DFT results

Q: What does r²SCAN give for the (10-1) surface plane of hafnium iron silicide Hf3FeSi3 [#12]?
A: The surface energy per unit area is 2.23 J/m2.

Q: What does r²SCAN give for the uranium tungsten carbide UWC2 [#62]?
A: The net spin moment is 0.00 μ_B/atom.

Q: What does r2SCAN+rVV10 give for S4Te2Zr3 [#164]?
A: The incompressibility is 33 GPa.

Task: estimate the r2SCAN+rVV10 result for K2AuGa [P4/nmm].
Answer: net spin moment 0.00 μ_B/atom

Task: estimate the r²SCAN result for the sodium platinum germanide Na3Pt4Ge4 [#217].
Answer: net spin moment 0.00 μ_B/atom

Q: What does PBE0 give for FKO4SSn [#2]?
A: The net spin moment is 0.00 μ_B/atom.

Q: What does r²SCAN give for the (110) surface of W31Zn [Fm-3m]?
A: The surface energy per unit area is 3.44 J/m2.

Q: What does r²SCAN give for the palladium copper silicide Pd4Cu5Si [#2]?
A: The ΔH_f is -0.25 eV atom⁻¹.

Task: estimate the HSE result for tetragonal praseodymium orthovanadate [#141] (remark: without spin-orbit coupling).
Answer: minimum direct CB1–CB2 splitting near the CBM (HSE06, up to 5 eV) 0.84 eV

Task: estimate the HSE result for strontium peroxide (SrO2) [#15].
Answer: computed E_g 5.15 eV

Q: What does r²SCAN give for the (011) surface plane of yttrium hafnium copper germanide Y2HfCu4Ge4 [#71]?
A: The r2SCAN E_ads(NH3, molecular) is -1.09 eV.

Task: estimate the r²SCAN result for the zirconium niobium nitride ZrNb3N4 [#187].
Answer: calculated density 7.90 g/cm^3, ΔE vs. competing phases 136 meV per atom, cohesive energy E_c 6.87 eV atom⁻¹ and electronic DOS g(E_F) 0.42 per eV per atom

Q: What does r²SCAN give for the (031) surface plane of CaGdZn4 intermetallic [#44]?
A: The surface energy per unit area is 1.08 J/m2.

Q: What does an optimally tuned hybrid give for CF-type monocalcium aluminate?
A: The computed E_g is 8.21 eV.

Q: What does BEEF-vdW, on RPBE's structures give for the (301) surface of Pt8Ge [I4/mmm]?
A: The H adsorption energy (BEEF-vdW) is -0.26 eV, the E_ads of OOH (BEEF-vdW) is 3.73 eV and the ΔE_H* − ΔE_OOH* (BEEF-vdW) is -3.99 eV.

Task: estimate the r²SCAN result for Sc8RePt2 intermetallic [#12].
Answer: calculated density 6.83 g/cm^3, ΔE vs. competing phases 19 meV per atom, cohesive energy E_c 5.23 eV atom⁻¹ and electronic DOS g(E_F) 1.17 per eV per atom

Task: estimate the r2SCAN+rVV10 result for the lithium lanthanum selenide LiLa2Se3 [#164].
Answer: incompressibility 49 GPa

Q: What does r²SCAN give for the point defect F_i in vanadium carbide V4C [#141]?
A: The binding energy for single-F insertion is 1.67 eV, the excess volume of the cell with one added F atom over the pristine cell is 5.3 Å³ and the change in the cell's net magnetic moment due to a single fluorine interstitial is 0.00 Bohr magnetons.

Q: What does r²SCAN give for a neutral N vacancy in Zr15N16 [P-1] (N-rich)?
A: The defect formation enthalpy ΔH_f is 3.61 eV.

Task: estimate the r2SCAN+rVV10 result for Ca3Bi4 intermetallic [#220].
Answer: net spin moment 0.00 μ_B/atom

Q: What does r²SCAN give for Ba2NiO3PSc [#129]?
A: The incompressibility is 95 GPa.

Q: What does DD-RSH-CAM with spin-orbit coupling give for the potassium tin sulfide K2Sn2S3 [#199]?
A: The computed difference between the lowest direct and fundamental band gaps (E_dir − E_g) in DD-RSH-CAM is 0.00 eV.

Task: estimate the r2SCAN+rVV10 result for the indium chromium oxide In2Cr3O8 [#12].
Answer: G 67 GPa and elastic modulus (E) 181 GPa

Task: estimate the r²SCAN result for O8Si2V3 (130) [#64] (remark: may be polar).
Answer: surface energy per unit area 1.66 J/m2

Task: estimate the r²SCAN result for the (100) surface of Cd2Sn2Sb3P [C2].
Answer: surface energy per unit area 0.47 J/m2

Task: estimate the r2SCAN+rVV10 result for the neutral point defect Va_Te in potassium silver telluride K3Ag4Te4 [#55].
Answer: change in net spin moment caused by a single vacancy 0.00 Bohr magnetons

Q: What does r2SCAN+U give for CuFNaO4S [#15]?
A: The calculated density is 3.61 g/cm^3 and the ΔE vs. competing phases is -10 meV per atom.

Task: estimate the r2SCAN+rVV10 result for the calcium titanium nitride CaTi3N4 [#221].
Answer: ΔH_f -1.64 eV atom⁻¹

Task: estimate the r²SCAN result for the (110) surface plane of YNi4Zn8 intermetallic [#139] (no spin).
Answer: surface energy per unit area 1.49 J/m2

Task: estimate the r²SCAN result for the (0001) surface plane of thallium hafnium nitride TlHf5N4 [#166].
Answer: surface energy per unit area 1.54 J/m2

Task: estimate the RPBE result for GeSb2Ti4 (110) [#140].
Answer: E_ad of N using RPBE -2.06 eV

Task: estimate the r2SCAN+U result for alpha-manganese sulfate.
Answer: net spin moment 0.00 μ_B/atom